Calculated properties

Crystal, Space group, Functional, Remark, Net magnetic moment [μB/atom]
Ba1 Cu2 O2, I41/amd, r2SCAN, -, 0.0
Ir6Sn5B2, P-62m, r2SCAN, -, 0.0
Se4 Te1 Zn5, P3m1, r²SCAN+rVV10, -, 0.0
Ti2O(PO4)2·2H2O, P-1, r2SCAN, -, 0.0
O1 Ti3 Zn1, Pm-3m, r2SCAN, -, 0.0
Al2 Mg1 N4 Si1, Pc, r2SCAN, -, 0.0
KZn(CO3)F, P-6c2, r²SCAN+rVV10, -, 0.0
Li1 O10 V4, P1, r²SCAN+U, the magnetic order is undecided, 0.0
Ca1 Ga2 Li3, C2/m, r2SCAN, -, 0.0
Ir3 Tc1, P63/mmc, r2SCAN, -, 0.0
Mn3 O14 P4, P21/c, r²SCAN+U, -, 0.6
CaVSi2O6, C2/c, r²SCAN+U, -, 0.0
B4 Mo1 Ti3, Amm2, r2SCAN, -, 0.0
Al2 O9 V4, P-3c1, HSE06, the magnetic order is undecided, 0.0
YMn6Sn6 (Y166), P6/mmm, r2SCAN, the magnetic order is undecided, 1.6
Au2 Bi1, Fd-3m, r2SCAN, -, 0.0